Simulation summary

We ran sX-LDA on the (010) facet of AgInSeTe (No. 9) (13.3 Å film) and found that its E_vac − E_VBM is 5.99 eV.
We ran r2SCAN meta-GGA on Ag substituting for In in Sr2AuIn6 (P-3m1) (1 in 36) (remark: doubtful: the k-mesh, or the interpolation on it, may be too coarse) and found that its unit cell dimension a is 6.638 Å, its unit-cell parameter c is 6.339 Å, its average nearest-neighbor distance at the 10-coordinate dopant site is 3.214 Å and its per-atom volume change ΔV/V0 is -0.667 %.
We ran DFT (PBEsol) on vanadium on the Ti site in BaAg₂TiF₈ (No. 10) (1 in 4) and found that its total spin magnetic moment of the cell is 1 Bohr magnetons and its maximum local spin moment is 0.818 Bohr magnetons.
When FeCoPd2Ni5 (Cm) is calculated with PBEsol+DMFT, the calculated band gap is 0.00 eV.
When La₄Pd₃PtSi₄ (No. 5) is calculated with AM05 (remark: doubtful: it includes the strain energy of another functional's geometry), the enthalpy of formation is -0.97 eV/atom.
When Ba₂ThCu₂Se₅ (No. 12) is calculated with r²SCAN+D3(BJ)-ATM, the enthalpy of formation is -1.69 eV/atom.
When Cu on the Rh site (Cu_{Rh}) in BaRhB (No. 129) (1 in 8) is calculated with SOGGA11, the electronic density of states near the Fermi level (within about 0.4 eV) is 0.678 states/eV per atom.
When the (112̄0) facet of MgNi₄P₂ (No. 166) (9.4 Å film) is calculated with HSE06 hybrid DFT, the calculated band gap is 0.00 eV.
When the (110) surface of NbMoCr2C2 (P4mm) (6.5 Å film) is calculated with r2SCAN meta-GGA, the electronic density of states near the Fermi level (within about 0.2 eV) is 0.641 states/eV per atom.
We ran DFT (PBEsol) on Ni₂CuAl (No. 139) and found that its lowest zone-center optical phonon frequency (negative if imaginary) is 197.5 cm^-1.
We ran r²SCAN+SOC on Ga substituting for Ti in AlB2-type TiB2 (P6/mmm) (1 in 8) and found that its electronic density of states near the Fermi level (within about 0.4 eV) is 0.137 states/eV per atom.
We ran DFT (PBEsol) on a slab model of the (101̄0) surface of Sc₃NiAl₃Si₂ (about 11 Å thick (on the ordered crystal's own axes), with Ti for the outermost Sc) and found that its work function is 3.94 eV.
We ran DFT (PBEsol) on Al on the Ge site (Al_{Ge}) in ScGe (No. 15) (1 in 14) and found that its substitution energy E_sub is 0.88 eV.
We ran HSE06 hybrid DFT on W₂RuIr₄Cu (No. 156) and found that its calculated band gap is 0.00 eV.
When NiZnAs (No. 216) is calculated with r²SCAN+rVV10, the electronic density of states near the Fermi level (within about 0.4 eV) is 0.416 states/eV per atom.
When the (112̄0) facet of CoNi (No. 187) (6.1 Å film) is calculated with PBEsol+DMFT, the calculated band gap is 0.00 eV.
When the (100) facet of Y₃Ni₂Si₂ (No. 71) (4.0 Å film) is calculated with HSE06 hybrid DFT (remark: doubtful: it includes the strain energy of another functional's geometry), the E_surf is 1.49 J/m².
When Zr on the W site (Zr_{W}) (site 1 of 3) in W₅Mo₂C₇ (No. 187) (6.67% Zr) is calculated with DFT (PBEsol), the electronic density of states near the Fermi level (within about 0.4 eV) is 0.240 states/eV per atom.
When a neutral N vacancy (next to 4 Al) in AlBN2 (P-4m2) (32-atom cell, from the pure elements) is calculated with DFT (PBEsol), the defect formation energy is 4.96 eV.
We ran HSE06 hybrid DFT on As on the Te site (As_{Te}) (site 1 of 7) in HgZn₆Te₇ (No. 1) (1 in 14) (remark: doubtful: it includes the strain energy of another functional's geometry) and found that its substitution energy E_sub is 1.33 eV.
When SrCaAu₂Zn₂ (No. 164) is calculated with r2SCAN meta-GGA, the enthalpy of formation is -0.63 eV/atom.
When Mg₂Cd₂Zn₄AsTe₇ (No. 8) (middle pair) is calculated with DFT (PBEsol), the pairwise interaction energy ΔE_int (positive = repulsive) is 0.001 eV.
When Ge on the As site (Ge_{As}) in AsSBr (No. 11) (1 in 8) is calculated with rVV10, the substitution energy E_sub is 0.05 eV.
When Ta4Co5IrAl6 (Fmm2) is calculated with DFT (PBEsol), the enthalpy of formation is -0.24 eV/atom.